We ran ωB97M-V//ωB97X-D3(BJ) on electron-impact ion-pair formation from gas-phase BCl(OH) yielding BCl⁺ and OH⁻ (remark: not checked against measurements) and found that its thermochemical threshold at 0 K is 12.76 eV.

When the gas-phase dissociative ionization e⁻ + TiCl3I → TiCl3⁺ + I + 2 e⁻ is calculated with PBE0-D3(BJ)//ωB97X-D3(BJ) (remark: not checked against measurements), the thermochemical threshold at 0 K is 11.35 eV.

When e + MgFCl → Cl + MgF+ + 2e (dissociative ionization, gas phase) is calculated with B2GP-PLYP-D3(BJ)//ωB97X-D3(BJ) (remark: not checked against measurements), the thermochemical threshold at 0 K is 12.55 eV.

When electron-impact ion-pair formation from gas-phase As(NH2)2 yielding As(NH2)⁺ and NH2⁻ is calculated with ωB97M-V//ωB97X-D3(BJ) (remark: not checked against measurements), the thermochemical threshold at 0 K is 9.61 eV.

When the gas-phase dissociative electron attachment e⁻ + WF3Cl2 → WF3Cl⁻ + Cl is calculated with r2SCAN-D4//ωB97X-D3(BJ) (remark: not checked against measurements), the thermochemical threshold at 0 K is 1.48 eV.

We ran ωB97M-V//ωB97X-D3(BJ) on the gas-phase dissociative electron attachment e⁻ + HfCpH3 → HfCpH2 + H⁻ (remark: not checked against measurements) and found that its thermochemical threshold at 0 K is 2.62 eV.

We ran B2GP-PLYP-D3(BJ)//ωB97X-D3(BJ) on the gas-phase dissociative electron attachment e⁻ + Ta(NtBu)(NEtMe)3 → Ta(NEtMe)3⁻ + NtBu (remark: not checked against measurements; the double hybrid and the other functionals disagree; spin-contaminated; an electronic state is unsure) and found that its thermochemical threshold at 0 K is 6.91 eV.

We ran r2SCAN-D4//ωB97X-D3(BJ) on the gas-phase dissociative ionization e⁻ + MgCl(NEt2) → MgCl⁺ + NEt2 + 2 e⁻ (remark: not checked against measurements) and found that its thermochemical threshold at 0 K is 10.54 eV.

When the gas-phase dissociative electron attachment e⁻ + GeCl3(NH2) → GeCl3⁻ + NH2 is calculated with ωB97M-V//ωB97X-D3(BJ) (remark: not checked against measurements), the thermochemical threshold at 0 K is -0.34 eV.

When the gas-phase ion-pair formation e⁻ + TiCl(OMe)3 → Ti(OMe)3⁺ + Cl⁻ + e⁻ is calculated with r2SCAN-D4//ωB97X-D3(BJ) (remark: not checked against measurements), the thermochemical threshold at 0 K is 7.39 eV.

We ran ωB97M-V//ωB97X-D3(BJ) on the gas-phase dissociative electron attachment e⁻ + Co(O2CH) → Co⁻ + O2CH (remark: not checked against measurements) and found that its thermochemical threshold at 0 K is 3.19 eV.

We ran PBE0-D3(BJ)//ωB97X-D3(BJ) on the gas-phase ion-pair formation e⁻ + TeH(OEt) → TeH⁻ + OEt⁺ (rearranged) + e⁻ (remark: not checked against measurements) and found that its thermochemical threshold at 0 K is 6.28 eV.

We ran B2GP-PLYP-D3(BJ)//ωB97X-D3(BJ) on the gas-phase dissociative ionization e⁻ + Mo(NtBu)Cl2 → MoCl2 + NtBu⁺ (rearranged) + 2 e⁻ (remark: not checked against measurements) and found that its thermochemical threshold at 0 K is 11.30 eV.

We ran B2GP-PLYP-D3(BJ)//ωB97X-D3(BJ) on the gas-phase dissociative ionization e⁻ + HfCl4(AsH3) → HfCl4⁺ + AsH3 + 2 e⁻ (remark: not checked against measurements) and found that its thermochemical threshold at 0 K is 11.85 eV.

We ran ωB97M-V//ωB97X-D3(BJ) on the gas-phase ion-pair formation e⁻ + AlCl(SH) → Al(SH)⁺ + Cl⁻ + e⁻ (remark: not checked against measurements) and found that its thermochemical threshold at 0 K is 8.15 eV.

When the gas-phase ion-pair formation e⁻ + InCl(OMe) → In(OMe)⁺ + Cl⁻ + e⁻ is calculated with B2GP-PLYP-D3(BJ)//ωB97X-D3(BJ) (remark: not checked against measurements), the thermochemical threshold at 0 K is 6.74 eV.

We ran PBE0-D3(BJ)//ωB97X-D3(BJ) on the gas-phase dissociative electron attachment e⁻ + 4-CF3C6H4NH2 → C6H6N⁻ (SMILES Nc1cc[c]cc1) + CF3 (parent molecule: 4-(trifluoromethyl)aniline) (remark: not checked against measurements) and found that its thermochemical threshold at 0 K is 3.88 eV.

When electron-attachment-induced OH loss from gas-phase MoO(OH) giving MoO⁻ is calculated with B2GP-PLYP-D3(BJ)//ωB97X-D3(BJ) (remark: not checked against measurements; a ground state's spin is unsure), the thermochemical threshold at 0 K is 3.98 eV.

When the gas-phase dissociative ionization e⁻ + RhMeCl2 → RhMeCl⁺ + Cl + 2 e⁻ is calculated with r2SCAN-D4//ωB97X-D3(BJ) (remark: not checked against measurements; a ground state's spin is unsure), the thermochemical threshold at 0 K is 11.86 eV.

When the gas-phase ion-pair formation e⁻ + Hdmap → dmap⁺ (rearranged) + H⁻ + e⁻ (parent molecule: 1-dimethylamino-2-propanol, dmap: 1-dimethylamino-2-propoxyl radical) is calculated with r2SCAN-D4//ωB97X-D3(BJ) (remark: not checked against measurements), the thermochemical threshold at 0 K is 8.51 eV.

We ran ωB97M-V//ωB97X-D3(BJ) on the gas-phase dissociative electron attachment e⁻ + Ti(GeH3)Cl3 → TiCl3 + GeH3⁻ (remark: not checked against measurements) and found that its thermochemical threshold at 0 K is -0.17 eV.

We ran r2SCAN-D4//ωB97X-D3(BJ) on e + SiH2FBr → Br + SiH2F+ + 2e (dissociative ionization, gas phase) (remark: not checked against measurements) and found that its thermochemical threshold at 0 K is 12.33 eV.

We ran ωB97M-V//ωB97X-D3(BJ) on the reaction SnHBr2(g) + e⁻ → SnBr2⁺(g) + H⁻(g) + e⁻ (remark: not checked against measurements) and found that its thermochemical threshold at 0 K is 9.84 eV.

When the gas-phase dissociative ionization e⁻ + Re(OH)4 → Re(OH)3 + OH⁺ + 2 e⁻ is calculated with CCSD(T)//ωB97X-D3(BJ) (remark: not checked against measurements), the thermochemical threshold at 0 K is 16.38 eV.